## Zr4Zn2O in C2/m
r²SCAN results
magnetic moment: 0.00 Bohr magnetons per atom

## HfAl in R-3m
r²SCAN results
remark: the magnetic order is undecided
magnetic moment: 0.01 Bohr magnetons per atom

## InSn2ON3 in R-3m
r²SCAN results
magnetic moment: 0.00 Bohr magnetons per atom

## gahnite (zinc aluminate)
r²SCAN results
magnetic moment: 0.00 Bohr magnetons per atom

## Hf4Ta2AlC5 in P63/mmc
r²SCAN results
magnetic moment: 0.00 Bohr magnetons per atom

## LaCuBeSi2S7 in P31
r²SCAN results
magnetic moment: 0.00 Bohr magnetons per atom

## Zr2Ta2GaB6 in P-6m2
r²SCAN results
magnetic moment: 0.00 Bohr magnetons per atom

## Be3Ga8GeSi2B2As16 in P-4
HSEsol results
magnetic moment: 0.00 Bohr magnetons per atom

## KC9 in P-62m
r²SCAN results
magnetic moment: 0.00 Bohr magnetons per atom

## NiCuAl3 in P-3m1
r²SCAN results
magnetic moment: 0.00 Bohr magnetons per atom

## Mg2Pd8P in P4/mmm
r²SCAN results
magnetic moment: 0.00 Bohr magnetons per atom

## KZr2N3 in P-3m1
r²SCAN results
magnetic moment: 0.00 Bohr magnetons per atom